| formula | space group | case | experiment | method | result |
|---|---|---|---|---|---|
| V3PbC | Cmcm | - | - | PBEsol | mean density of states in a window of roughly ±0.2 eV centred on E<sub>F</sub> 0.746 states/eV per atom |
| InNi<sub>4</sub> | Immm, no. 71 | fixed PtNi<sub>4</sub> cell | - | r²SCAN | mean density of states in a window of roughly ±0.2 eV centred on E<sub>F</sub> 1.044 states/eV per atom; DOS spin polarization near E<sub>F</sub> -60.42 %; largest atomic spin magnetic moment 0.631 μB |
| V3C2 | Cmcm | - | - | PBEsol | mean density of states in a window of roughly ±0.2 eV centred on E<sub>F</sub> 0.482 states/eV per atom; Hill shear modulus 179.4 GPa; E<sub>Hill</sub> 447.5 GPa; Poisson's ratio (Voigt–Reuss–Hill average) 0.247; v<sub>L</sub> (polycrystal) 9.305 km s⁻¹; transverse acoustic velocity v<sub>T</sub> in polycrystalline form 5.390 km s⁻¹ |
| ScFe<sub>2</sub>Ga<sub>4</sub> | I4/mmm, no. 139 | at 8 gigapascals | - | PBEsol | mean density of states in a window of roughly ±0.2 eV centred on E<sub>F</sub> 0.594 states/eV per atom; DOS spin polarization near E<sub>F</sub> -3.20 %; largest atomic spin magnetic moment 1.611 μB; magnetocrystalline anisotropy K per atom (K > 0 for an easy axis) -0.098 meV/atom; magnetocrystalline anisotropy energy density (positive for an easy axis) -1.177 MJ/m³; local orbital moment on the most magnetic species 0.036 μB |
| Ti<sub>2</sub>Ni<sub>6</sub>B | Fm-3m, no. 225 | - | - | WC | mean density of states in a window of roughly ±0.2 eV centred on E<sub>F</sub> 1.370 states/eV per atom |
| HfPtNi4 | F-43m | +1.12% shear strain between [001] and [110] | - | PBEsol | mean density of states in a window of roughly ±0.2 eV centred on E<sub>F</sub> 1.006 states/eV per atom; E(ε) − E(0) 0.565 meV/atom; τ 1.272 GPa |
| CoNiInSb | Pmma | -1.5% biaxial strain in the (100) plane | - | r²SCAN | mean density of states in a window of roughly ±0.2 eV centred on E<sub>F</sub> 0.578 states/eV per atom; DOS spin polarization near E<sub>F</sub> -28.27 %; largest atomic spin magnetic moment 1.066 μB |
| Sr2TaO4 | I4/mmm | -1.5% uniaxial strain along [100] | - | MS-B86bl | mean density of states in a window of roughly ±0.2 eV centred on E<sub>F</sub> 0.379 states/eV per atom; E(ε) − E(0) 2.962 meV/atom; longitudinal stress in uniaxial tension (+) or compression (−) -3.937 GPa |
| L12 FePd<sub>3</sub> | - | - | ordered moment = 3.1 μB (ordered, for Fe) | HSE06 | mean density of states in a window of roughly ±0.2 eV centred on E<sub>F</sub> 0.342 states/eV per atom; DOS spin polarization near E<sub>F</sub> -37.36 %; largest atomic spin magnetic moment 3.755 μB |
| Ba2AuCuP2 | P-6m2 | at 6 GPa | - | PBEsol | mean density of states in a window of roughly ±0.2 eV centred on E<sub>F</sub> 0.168 states/eV per atom |
| VPt<sub>2</sub>Se<sub>3</sub>Te<sub>3</sub> | P31m, no. 157 | - | - | rev-vdW-DF2 | mean density of states in a window of roughly ±0.2 eV centred on E<sub>F</sub> 0.583 states/eV per atom; DOS spin polarization near E<sub>F</sub> 67.54 %; largest atomic spin magnetic moment 1.392 μB |
| BaRhO<sub>3</sub> (barium rhodate) | P6<sub>3</sub>/mmc, no. 194 | - | - | MS-B86bl | mean density of states in a window of roughly ±0.2 eV centred on E<sub>F</sub> 0.554 states/eV per atom |
| Ti<sub>3</sub>MoN<sub>4</sub> | R-3m, no. 166 | (0001) biaxial strain, ε = +1% | - | r2SCAN-L | mean density of states in a window of roughly ±0.2 eV centred on E<sub>F</sub> 0.497 states/eV per atom |
| Al<sub>5</sub>N<sub>3</sub>As<sub>2</sub> | R3m, no. 160 | - | - | SG4 | mean density of states in a window of roughly ±0.2 eV centred on E<sub>F</sub> 0.168 states/eV per atom |
| Ti<sub>4</sub>O<sub>5</sub> | I4/m, no. 87 | +3% [001] uniaxial strain | - | AM05 | mean density of states in a window of roughly ±0.2 eV centred on E<sub>F</sub> 0.406 states/eV per atom |
| LaBi | P4/mmm | at 3 GPa | - | HSE06 | mean density of states in a window of roughly ±0.2 eV centred on E<sub>F</sub> 0.453 states/eV per atom |
| Pt5Ni3 | I-4m2 | - | - | r2SCAN-L | mean density of states in a window of roughly ±0.2 eV centred on E<sub>F</sub> 1.475 states/eV per atom; DOS spin polarization near E<sub>F</sub> -42.30 %; largest atomic spin magnetic moment 0.808 μB |
| W<sub>2</sub>Ru<sub>5</sub>Ni | Amm2, no. 38 | (001) biaxial strain, ε = -2% | - | HSEsol | mean density of states in a window of roughly ±0.2 eV centred on E<sub>F</sub> 0.400 states/eV per atom |
| Hf<sub>3</sub>Zr<sub>3</sub>CoBi<sub>2</sub> | P-62m, no. 189 | - | - | LDA | mean density of states in a window of roughly ±0.2 eV centred on E<sub>F</sub> 0.769 states/eV per atom |
| PbGe<sub>9</sub> | I-4m2, no. 119 | - | - | GFN1-xTB (tight binding) | mean density of states in a window of roughly ±0.2 eV centred on E<sub>F</sub> 0.082 states/eV per atom |
| Ta<sub>5</sub>WRu<sub>4</sub> | P4/mmm, no. 123 | - | - | HSE06 | mean density of states in a window of roughly ±0.2 eV centred on E<sub>F</sub> 0.727 states/eV per atom |
| La6In2C | Fm-3m | - | - | LDA | mean density of states in a window of roughly ±0.2 eV centred on E<sub>F</sub> 1.074 states/eV per atom |
| LaAuO<sub>3</sub> | Pm-3m, no. 221 | - | - | MS-PBEl | mean density of states in a window of roughly ±0.2 eV centred on E<sub>F</sub> 0.149 states/eV per atom |
| Ba<sub>4</sub>Pt | Pm-3m, no. 221 | - | - | LDA | mean density of states in a window of roughly ±0.2 eV centred on E<sub>F</sub> 0.783 states/eV per atom; Hill shear modulus 10.19 GPa; E<sub>Hill</sub> 27.37 GPa; elastic constant C<sub>11</sub> 51.19 GPa; elastic constant C<sub>12</sub> 18.18 GPa; elastic constant C<sub>44</sub> 7.29 GPa |
| Fe<sub>2</sub>Co<sub>2</sub>Ga | R-3m, no. 166 | - | - | HSE03 | mean density of states in a window of roughly ±0.2 eV centred on E<sub>F</sub> 0.363 states/eV per atom; DOS spin polarization near E<sub>F</sub> -40.68 %; largest atomic spin magnetic moment 3.048 μB |
| Sc<sub>3</sub>CuO | Cmcm, no. 63 | +2% [100] uniaxial strain | - | WC | mean density of states in a window of roughly ±0.2 eV centred on E<sub>F</sub> 0.893 states/eV per atom |
| MoCu | Pmma, no. 51 | - | - | OFR2 | mean density of states in a window of roughly ±0.2 eV centred on E<sub>F</sub> 0.718 states/eV per atom; mean magnitude of the group velocity on the Fermi surface 3.818 10⁵ m/s |
| Fe<sub>2</sub>Pt<sub>7</sub> | P-31m, no. 162 | +1.5% [0001] uniaxial strain, lateral dimensions fixed | - | MS2 | mean density of states in a window of roughly ±0.2 eV centred on E<sub>F</sub> 0.835 states/eV per atom; DOS spin polarization near E<sub>F</sub> -22.18 %; largest atomic spin magnetic moment 3.263 μB |
| Co<sub>3</sub>Pt<sub>2</sub>Cu<sub>2</sub> | C2/m, no. 12 | - | - | HSE06 | mean density of states in a window of roughly ±0.2 eV centred on E<sub>F</sub> 0.309 states/eV per atom; DOS spin polarization near E<sub>F</sub> -33.71 %; largest atomic spin magnetic moment 2.213 μB |
| Au<sub>2</sub>SnSb | P4/mmm, no. 123 | - | - | r²SCAN | mean density of states in a window of roughly ±0.2 eV centred on E<sub>F</sub> 0.425 states/eV per atom; mean magnitude of the group velocity on the Fermi surface 11.92 10⁵ m/s |
| Nb<sub>2</sub>Pd | P4/nmm, no. 129 | - | - | PBEsol | mean density of states in a window of roughly ±0.2 eV centred on E<sub>F</sub> 0.832 states/eV per atom |
| Zr<sub>2</sub>Sn | I4/mcm, no. 140 | - | - | PBEsol | mean density of states in a window of roughly ±0.2 eV centred on E<sub>F</sub> 0.536 states/eV per atom |